First-principles data

Ti3MoAl2C2 (P3m1, no. 156) by PBEsol (remark: without LO-TO splitting) -> highest Γ-point phonon frequency 688 cm^-1